YCu2Sn (Fm-3m) by AM05 -> D(E) averaged from about 0.2 eV below to about 0.2 eV above E_F 0.268 states/eV per atom, mean Fermi speed 9.128 10⁵ m/s
Ta2W2Nb (#107) by r2SCAN+rVV10 -> formation energy from the elements -0.06 eV/atom